DFT results

ZnHgTe₂(11-20) surface (space group R3m, #160), 8.9 Å film by PW91 (remark: doubtful: it includes the strain energy of another functional's geometry) -> surface energy 0.12 J/m²
Ni2GeSi (space group P21/m), (001) surface, 17.0 Å film by PBEsol -> surface energy 1.64 J/m²
VReSi4 (space group C2/m), (100) surface, 11.6 Å film by PBE -> surface energy 2.32 J/m²
VTaO₅(010) surface (space group P2₁/m, #11), 3.7 Å film by PBE -> surface energy 0.46 J/m²
sapphire (Al₂O₃), (0001) surface plane, 6.6 Å film by PET-OMat-S+D3(BJ) (machine-learned potential) -> surface energy 1.96 J/m² [expt.: Al2O3 (R-3c): mean surface energy = 1 J/m² (from equilibrium with liquid nickel, sessile drop)]
VN(10-10) surface (space group P6₃/mmc, #194), 9.5 Å film by MACE-MPA-0 (machine-learned potential) -> surface energy 1.20 J/m²
LiGe(001) surface (space group I4₁/amd, #141), 22.9 Å film by PBE (remark: doubtful: it includes the strain energy of another functional's geometry) -> surface energy 0.42 J/m²
Pb₅SeTe₄(110) surface (space group I4/mmm, #139), 6.4 Å film by PBEsol -> surface energy 0.16 J/m²
AlGaInP₃(010) surface (space group Imm2, #44), 4.0 Å film by PET-OMat-S (machine-learned potential) -> surface energy 0.57 J/m²
TiN(110) surface, 9.0 Å film by MEAM (force field) -> surface energy 2.45 J/m²
CoFe₅(010) surface (space group Cmmm, #65), 17.9 Å film by PET-OMat-S (machine-learned potential) -> surface energy 2.54 J/m²
ZnGeN₂(010) surface (space group P2₁/c, #14), 9.6 Å film by PBEsol -> surface energy 1.41 J/m²